Q: What does revPBE give for spinel silicon nitride (remark: doubtful: it includes the strain energy of another functional's geometry)?
A: The ΔE (vs. P31c phase) is 165.2 meV per atom.